Computed values

When MgGaO(BO3) in Pnma is calculated with r²SCAN, the electronic permittivity by r2SCAN is 3.16.
We ran r²SCAN on intermetallic BaIn$_{2}$Pb$_{6}$ in Immm and found that its net moment is 0.00 μB/atom.